Calculated properties

LAK + Landauer transport run on Ag at the fcc Cu Σ13(320)[001] STGB, substituting for Cu, 1.45 solute atoms per nm² (remark: the same calculation in r2SCAN missed its lab check on pure metals' clean boundaries; may not be converged) finished: ΔRA relative to the clean boundary = 0.021 fΩ m², area-normalized resistance = 0.141 fΩ m², mean electron reflection probability = 14.1 %, Landauer conductance per unit area = 0.9979 ×10¹⁵ S/m²